corundum (Al2O3), point defect P_Al, charge -3, spin 1/2, about C1 symmetry, nucleus: Al with 6 O at 1.83 to 1.98 Å, 4.49 Å from the atom with the most spin
functional: r2SCAN on HSE06 geometries
remark: this charge is never the stable one; the isotropic part lacks core polarization
²⁷Al isotropic hyperfine coupling constant: 20.9 MHz
²⁷Al dipolar hyperfine coupling b (A∥ = a_iso + 2b): 1.25 MHz

Mg on B's site in free-standing monolayer h-BN
functional: dielectric-dependent range-separated hybrid r2SCAN
remark: the conduction band edge is a weakly bound state; such values missed their lab check
transition level ε(+1/0) measured down from the CBM: 6.55 eV
transition level ε(0/-1) measured down from the CBM: 4.57 eV

amorphous phase of In-Ga-Zn-O with 2:3:1 cation stoichiometry, O atom (bonded to 1 In, 1 Ga and 1 Zn; to 1 In, 2 Ga and 1 Zn without the defect; 3.30 Å from the defect) at an O vacancy (charge +2; the missing O was bonded to 2 Ga and 1 Zn; nearest metals Zn at 1.6 Å, Ga at 2.4 Å, Ga at 2.7 Å, Zn at 3.5 Å and Ga at 3.5 Å)
functional: LAK on r2SCAN geometries
remark: such values missed their lab check; a learned potential made the glass; the sign means little, as η is near 1
C_Q(¹⁷O): 1.41 MHz

HF on OH/H-terminated Ge(100)-(2×1), one of each per dimer, with the OH groups all on one side of the dimer row, adsorbed without dissociation, 0.78/nm²
functional: RPBE-D3//r2SCAN+rVV10
remark: not checked against measurements
ΔE_ads (negative means binding): -0.66 eV

isolated neutral Li–Hg atom pair, lowest-lying state found, unrestricted orbitals
functional: scalar-relativistic r2SCAN
⟨S²⟩ value at R = 2.6 Å: 0.76

H-free amorphous silicon oxycarbide with 9 at.% C (Si42C10O64 model), reaction Si-O + HF → Si-F + H-O of one molecule with one Si-O bond, one site selected for low final-state energy, d(Si–O) = 1.68 Å, ∠Si–O–Si = 125°, attacked Si with 3 O and 1 C neighbors, leaving O with 2 Si
functional: rev-vdW-DF2 on r2SCAN+rVV10 geometries
remark: the same calculation in r2SCAN+rVV10 missed its lab check on reaction energies; the glass is a bond-switching model
reaction energy ΔE referenced to the isolated molecule and the bare glass, negative if favorable: -1.45 eV

amorphous In-Ga-Zn oxide (In:Ga:Zn = 1:3:2), O atom (bonded to 1 In, 1 Ga and 2 Zn; 3.76 Å from the defect) at interstitial H (charge -1; as H on metal; nearest metals Zn at 1.8 Å, In at 1.9 Å, Ga at 2.7 Å, In at 3.2 Å and Ga at 3.2 Å)
functional: HSE06 on r2SCAN geometries
remark: such values missed their lab check; a learned potential made the glass; usually not the lowest form at this charge
C_Q(¹⁷O): -3.99 MHz

InGaZnO4 in a low-density amorphous state at 5.24 g/cm³, In atom (bonded to 6 O; 2.86 Å from the defect) at interstitial H (charge +1; as a hydroxyl; nearest metals Zn at 2.6 Å, Zn at 2.6 Å, In at 2.8 Å, In at 2.9 Å and Ga at 3.2 Å)
functional: HSE06 on r2SCAN geometries
remark: such values missed their lab check, which had only other elements; a learned potential made the glass
quadrupole coupling constant C_Q of ¹¹⁵In: 279 MHz

COOH(ads) → CO(ads) + OH(ads) on mixed-terminated (Al/Rh) RhAl(110)
functional: rev-vdW-DF2
remark: this method missed its lab check; the saddle is mainly another motion than the bond's breaking
barrier height from the adsorbed reactant to the transition state: 0.56 eV

cubic Y2O3 in Ia-3, interstitial O next to interstitial O, in its lowest form at each charge
functional: HSE06
remark: not checked against measurements
change in defect formation energy at -1.5% volumetric strain under hydrostatic deformation, charge state -2, Fermi level at the VBM: 260 meV
change in defect formation energy at +1.5% volumetric strain under hydrostatic deformation, charge state -2, Fermi level at the VBM: -253 meV
formation energy relative to the unstrained crystal at -2% biaxial strain in the (001) plane, most stable orientation, defect charge -2, Fermi energy at the valence band edge: 256 meV
formation energy relative to the unstrained crystal at +2% biaxial strain in the (001) plane, most stable orientation, defect charge -2, Fermi energy at the valence band edge: -495 meV
strain-induced shift in formation energy for the lowest-energy defect orientation, uniaxial stress along [110], -1% strain, q = -2, EF = E_VBM: 26 meV
strain-induced shift in formation energy for the lowest-energy defect orientation, uniaxial stress along [110], +1% strain, q = -2, EF = E_VBM: -145 meV

ZrO2 in the tetragonal P42/nmc structure with La replacing 6.25% of the cations, charge-balanced by vacancies on 1.56% of the O sites, εxx = εyy = 0% referred to the polar phase's (001) plane, this phase's own lowest-energy orientation, one SQS realization, Zr30La2O63
functional: r2SCAN+rVV10
average QTAIM atomic charge of La: 2.15 e
average QTAIM atomic charge of Zr: 2.69 e
average QTAIM atomic charge of O: -1.35 e

Ir adatom on Co(0001)
functional: r2SCAN+rVV10
remark: this method missed its lab check on barriers
lowest hopping diffusion barrier: 0.055 eV

amorphous Ga-Zn-O with Ga:Zn = 1:2, H atom (neighbours Ga at 1.64 Å (which has 3 O), Zn at 1.78 Å (3 O); nearest O at 2.77 and 2.78 Å) at an O vacancy holding two H (charge 0; as two H on metals; the missing O was bonded to 2 Ga and 1 Zn; nearest metals Ga at 1.8 Å, Zn at 2.0 Å, Zn at 2.5 Å, Zn at 2.6 Å and Zn at 3.5 Å)
functional: r2SCAN
remark: such values missed their lab check, which had only other elements; a learned potential made the glass; includes a lasting rearrangement of the glass
NQCC C_Q for ²H: 0.054 MHz
electric field gradient asymmetry parameter: 0.63

an S vacancy with added 2 F near the interface of amorphous SiO2 on monolayer MoS2, 1.5 Å into the monolayer MoS2 from interface 1
functional: HSE06+D3(BJ)
remark: one site in one model; a nearby site is lower; a lower state of another sort isn't counted; this method missed its lab check
trap level Et(+2/0) measured from EV of the MoS2 monolayer: 0.07 eV

cubic CdAg in Pm-3m, #221, structure optimized with r2SCAN
functional: HSE06 + Boltzmann transport with a constant mean free path
remark: the same calculation in r2SCAN missed its lab check; the lattice has imaginary phonons at 295 K in one or more functionals; the mean Hall coefficient's sign depends on the scattering that is assumed
ordinary Hall effect (OHE) coefficient at 295 K (weak field, negative for electrons): 0.558 ×10⁻¹⁰ m³/C

hydroxylated monoclinic HfO2(-111), with 2.3 terminal OH and 2.3 bridging OH per nm², O atom (in C2H7HfNO; bonded to H and Hf) of the adsorbed product of the step (O)2Hf(NMe2)2* + H2O → (O)2Hf(NMe2)(OH)* + HNMe2 (earlier: Hf(NMe2)4 binds at O-H and loses NMe2 as HNMe2, then the grafted group loses NMe2 as HNMe2 to another O-H), coverage 0.76 per nm²
functional: HSE06 ΔSCF on r2SCAN+rVV10 geometries
remark: its lab check passed, but had no case like this; the product may have lower forms
O 1s binding energy (referenced to the vacuum level of the adsorbate-free surface, calibrated to one measured line): 536.61 eV
O 1s core-level shift with respect to the substrate line: 1.42 eV